{"formula": "Mg₃Ir₂In", "sg": "#65", "xc": "r2SCAN", "Re(ε) at 633 nm": -8.7, "dielectric loss factor ε″ at 633 nm wavelength": 15}
{"formula": "NH₅FeP₃O₁₀", "sg": "#15", "xc": "r2SCAN+U", "m_h at 2° to [001] [m_0]": 3.3, "m_h* along b [m_0]": 7.3}
{"formula": "C22H22MnN8O6S2", "sg": "P-1", "xc": "r2SCAN+rVV10", "occupation n_2p per N atom": 3.4, "band center ε_2p − E_VBM of occupied N states [eV]": -6.34, "occupation n_1s per H atom": 0.6, "band center ε_1s − E_VBM of occupied H states [eV]": -8.07, "occupation n_3p per S atom": 1.3, "band center ε_3p − E_VBM of occupied S states [eV]": -8.44}
{"formula": "Rb2CeTe3O12", "sg": "R-3m", "xc": "HSE06", "calculated E_gap [eV]": 3.40}
{"formula": "MgNiRhSn", "sg": "#216", "xc": "r2SCAN", "interband ε_2 at 3 eV": 9.9, "interband ε_2 at 5 eV": 7.9}
{"formula": "Na₂HBO₂", "sg": "#63", "xc": "r2SCAN", "electron effective mass for density of states calculations [m_0]": 1.8, "N_c at room temperature [cm^-3]": 6.3e+19, "ΔE to next CB [eV]": 0.38, "effective mass of holes [m_0]": 9.7, "valence band DOS mass [m_0]": 23, "effective density of states in the valence band at room temperature [cm^-3]": 2.8e+21}
{"formula": "KHgMnBr₆", "sg": "#163", "xc": "r2SCAN+U+rVV10", "average net Bader charge per K atom [e]": 0.85, "average net Bader charge per Hg atom [e]": 0.79, "average net Bader charge per Mn atom [e]": 1.42, "average net Bader charge per Br atom [e]": -0.51}
{"formula": "KNaSi2O5", "sg": "P21/c", "xc": "r2SCAN", "elastic stiffness C46 [GPa]": 0.6}